Computed values

ordered Mg₀.₅Zn₀.₅Te (112̄0) surface (R3m), d_slab = 8.8 Å
functional: HSE06@PBE
IP: 6.00 eV

galena (PbS) (Fm-3m), (001) surface, 8.9 Å film
functional: HSE06@PBE
calculated E_g (direct): 1.480 eV
measured: bulk PbS (rocksalt, Fm-3m): smallest direct gap 0.41 eV (300 K)

Ni2B (I4/mcm), C substituting for B, 1 in 8
functional: PET-OMAD-S (machine-learned potential)
substitution energy E_sub: 2.25 eV

Al2BP3 (I-4m2), neutral P interstitial, 30-atom cell
functional: GGA-PBEsol
greatest distance moved by any host atom: 0.964 Å

TiSn2S3Se3 (R3), sheet, 1 layer
functional: HSE
remark: doubtful
IP: 6.58 eV

SiGe5 (I-4m2), (100) surface, 8.0 Å film, hydrogen-capped
functional: r²SCAN
surface formation energy with respect to the bulk and H₂ molecules: 0.311 J/m^2

SiO₂ (I4̄m2), neutral vacant O site (VO) (site 2 of 3), 30-atom simulation cell, O-rich chemical potentials
functional: RPBE
remark: doubtful: it includes the strain energy of another functional's geometry
defect formation energy: 4.77 eV

pyrite IrO₂, Nb substituting for Ir (NbIr), sublattice concentration 1/8
functional: TPSS
N(E) within ~0.4 eV of E_F: 0.478 states/eV per atom

In₅AlAs₅P (Pmm2)
functional: WC
remark: doubtful: it includes the strain energy of another functional's geometry
ΔE_mix vs. Pmm2 In₅AlP₆ and Pmm2 In₅AlAs₆: 2.357 meV atom⁻¹

FeNiB₂ (100) surface (Pmn2₁), d_slab = 4.6 Å
functional: GGA-PBE
remark: doubtful
N(E) within ~0.2 eV of E_F: 0.518 states/eV per atom

ordered InSe₀.₅S₀.₅ (R3m), 2D sheet, 1 ML
functional: rev-vdW-DF2
remark: doubtful: it includes the strain energy of another functional's geometry
formation energy from the elements: -0.48 eV per atom

chalcopyrite CuGaSe₂ (110) surface, d_slab = 8.0 Å
functional: PBEsol+U
remark: doubtful: it includes the strain energy of another functional's geometry
E_surf: 0.43 J/m^2

MnSb, (11-20) film, about 8 Å thick, with Ni for the outermost Mn
functional: GGA-PBE
magnetization M: 0.57 Bohr magnetons per atom

PbAs₂Se₂Te₂ (R3̄m)
functional: rVV10
lattice parameter a: 4.151 Å
lattice parameter c: 40.16 Å
calculated density: 6.402 g cm⁻³
mean nearest-neighbour distance: 2.918 Å
average interlayer spacing: 13.39 Å

LaRhGe3 (I4mm), (100) surface, 4.4 Å film
functional: r²SCAN
work function: 4.25 eV

orthorhombic SrF₂
functional: GGA-PBE
calculated largest energy gap near the Fermi level: 7.361 eV
calculated highest occupied to lowest unoccupied eigenvalue gap: 7.361 eV

ordered K₀.₂Na₀.₈Cl (Immm)
functional: PBE0
calculated largest energy gap near the Fermi level: 7.159 eV
calculated highest occupied to lowest unoccupied eigenvalue gap: 7.159 eV

AuAg (101̄0) surface (R3̄m), d_slab = 5.9 Å
functional: SevenNet-0 (machine-learned potential)
E_surf: 0.82 J/m^2

ordered Mg₀.₅Zn₀.₅O (112̄0) surface (R3̄m), d_slab = 9.1 Å
functional: GGA-PBE
mean nearest-neighbour distance: 2.052 Å
geometric slab thickness excluding atomic radii: 7.524 Å
minimum atomic pair distance r_min: 2.000 Å

In4Ga2ScAlN8 (C2)
functional: DFT-LDA
remark: doubtful
hole effective mass (harmonic mean over directions): 0.473 m_0

ordered Hf₀.₇₅Zr₀.₂₅SiSe₀.₅S₀.₅ (Cm), neutral Se antisite on the S site (SeS), supercell size: 48 atoms
functional: GGA-PBEsol
average outward displacement of the defect's nearest neighbors: 0.039 Å
greatest distance moved by any host atom: 0.040 Å

AgSnTeSe (112̄0) surface (R3m), d_slab = 8.4 Å
functional: WC
calculated E_g (direct): 0.309 eV

ordered Sn₀.₂Si₀.₈C (P3m1), Ga substituting for Sn (GaSn), sublattice concentration 1/4
functional: GGA-PBE
remark: doubtful
substitution energy E_sub: -1.07 eV

Ga5PAs4 (Cm), In substituting for Ga (site 3 of 5), 1 in 15
functional: PET-OMat-S (machine-learned potential)
substitution energy E_sub: 0.36 eV